First-principles data

Task: estimate the G0W0@HSE06 result for CuIn3K2Se6 in C2/c (at the r2SCAN+rVV10 geometry).
Answer: calculated direct band gap 2.41 eV